DFT results

Within HISS, the (001) surface of zirconium(IV) telluride (ZrTe2) in C2/m, #12 (14.5 Å thin film) is found to have a WF of 4.59 eV.
Within PBEsol, the (10-10) surface of CoPt2 in P-62m (6.3 Å film) is found to have a WF of 5.42 eV.
Within TM, the (10-10) surface of WTiC2 in P31m, #157 (5.9 Å thin film) is found to have a WF of 5.03 eV.
Within HISS, the (110) surface of ordered Zr0.8Ti0.2C in I4/mmm, #139 (6.9 Å thin film) is found to have a WF of 3.84 eV.
Within PBEsol, a (11-20)-oriented film of MgHfAs2 (thickness t ≈ 8 Å (ordered-cell indices), Sb substitution at the outermost As sites) is found to have a WF of 4.51 eV.
Within rMS-RPBEl, the (001) surface of SrRu2Ge2 in Fddd, #70 (9.7 Å thin film) is found to have a WF of 3.09 eV.
The (001) surface of YCo2In in Pmma, #51 (21.2 Å thin film) was studied in r2SCAN (remark: doubtful), where its WF equals 3.94 eV.
The (0001) surface of La2Pd6B in P-3m1, #164 (10.6 Å thin film) was studied in r2SCAN, where its WF equals 3.65 eV.
Within r2SCAN, the (100) surface of Fe5Pd7 in C2/m, #12 (13.2 Å thin film) is found to have a WF of 4.29 eV.
Within PBEsol, a (110) film of MgLaYAl (about 8 Å thick) is found to have a WF of 3.53 eV.
The (110) surface of ScZrRuCo in P4mm, #99 (4.5 Å thin film) was studied in PBEsol, where its WF equals 3.88 eV.
The (11-20) surface of Au2SnSb in R-3m, #166 (8.1 Å thin film) was studied in SCAN+rVV10, where its WF equals 4.69 eV.
The (110) surface of LaYAuZn in P4mm, #99 (5.1 Å thin film) was studied in r2SCAN+SOC, where its WF equals 3.06 eV.
The (100) surface of Sc2Cu2Zn in P4/mbm, #127 (3.5 Å thin film) was studied in r2SCAN, where its WF equals 3.40 eV.
The (001) surface of Ta5W6Mo in Immm, #71 (20.3 Å thin film) was studied in LDA, where its WF equals 4.56 eV.
Within optB88-vdW, a (010) film of Ba5ZnIn2 (about 7 Å thick (on the ordered crystal's own axes)) is found to have a WF of 2.28 eV.